Ga(SO4)F in C2/c, (10-1) surface, ending in O over GaSO2F, from the bulk band edges
functional: r2SCAN
ionisation energy: 9.06 eV

YIrAl in Pnma, (100) facet, top layer Y, then Al
functional: r2SCAN
mean in-plane tensile surface stress: 2.3 N/m

Heusler Co₂ZrSn in Fm-3m, neutral Sn-site vacancy (V_Sn), Sn-rich
functional: r2SCAN
remark: ends as Co on Sn's site beside a vacancy of Co
energy of formation: 2.18 eV

α-aluminum oxide, Al-site Zr complexed with Al-site Ge (Zr_Al–Ge_Al)
functional: HSE06
remark: some electrons of Ge_Al–Zr_Al(-3) may be the host's own
magnetic moment (q = -3): 1 μ_B

Ba₂TiOF₆ in Cc, (010) facet, top layer F, then BaF, from the bulk band edges
functional: r2SCAN
electron affinity: 3.22 eV

InGa₇N₈ in Cm, antisite Ga on the In sublattice (Ga_In), in equilibrium with the phases into which the crystal would decompose
functional: r2SCAN with HSE06 band edges
remark: Its formation energy is below zero at every Fermi level, so either the crystal takes up this defect in bulk, or a competing phase that would limit it isn't listed
formation energy at the VBM for charge state 0: -0.55 eV

auric oxide (Au₂O₃) in Fdd2, Au-site vacancy (V_Au)
functional: r2SCAN with HSE06 band edges
remark: further charges may be stable
zero-phonon transition energy for hole capture by the q = -1 defect: 1.47 eV
lattice relaxation energy for hole capture by the -1 charge state: 0.16 eV
average phonon energy for hole capture in charge state -1: 33 meV
classical barrier for nonradiative hole capture in charge state -1: 2.75 eV
luminescence peak if a centre of charge -1 captures a hole radiatively: 1.31 eV
emission linewidth at 300 K for hole capture by the -1 charge state: 0.23 eV

HfO2 in Pca21, Ta on Hf's site next to interstitial H
functional: HSE06
remark: some electrons of Ta_Hf–H_i(-6) may be the host's own; Ta_Hf–H_i(-6) may not be converged; some electrons of Ta_Hf(-5) may be the host's own; Ta_Hf(-5) may not be converged
pairing energy (Fermi level at the conduction band minimum, energy cost of separating the pair): 0.08 eV